At the PBEsol+D3 level, trigonal In2AlN3 [No. 156] (-1% biaxial strain in the (0001) plane) shows a reciprocal of the direction-averaged inverse hole effective mass of 0.234 m_e, a strain energy of 2.338 meV atom⁻¹ and a ⟨σ_∥⟩ (tension positive) of -2.776 GPa. At the DFT-PBE level, rhombohedral MgMnTe2 [No. 160] (remark: not the ground state) shows a reciprocal of the direction-averaged inverse hole effective mass of 0.282 m_e and a largest atomic spin magnetic moment of 4.311 μ_B. At the BLYP level, rhombohedral ScInN2 [No. 166] shows a reciprocal of the direction-averaged inverse hole effective mass of 0.432 m_e. According to DFT (LDA), Sc3Ga3WO12 [R3] (remark: doubtful) has a reciprocal of the direction-averaged inverse hole effective mass of 2.586 m_e. According to DFT-PBEsol, ferroelectric lithium metaniobate (+2% uniaxial strain along [11-20]) (remark: doubtful) has a reciprocal of the direction-averaged inverse hole effective mass of 1.957 m_e. According to DFT (r2SCAN), Sn2Ge2SeTe3 [Cm] (+1.6% uniaxial strain along [001], other dimensions held) has a reciprocal of the direction-averaged inverse hole effective mass of 0.201 m_e. According to DFT-PBE, rhombohedral Na3LiI4 [No. 166] (remark: doubtful) has a reciprocal of the direction-averaged inverse hole effective mass of 0.861 m_e. According to DFT (r2SCAN), triclinic SnGeS3Se [No. 1] (+3% biaxial strain in the (001) plane) (remark: doubtful) has a reciprocal of the direction-averaged inverse hole effective mass of 0.679 m_e.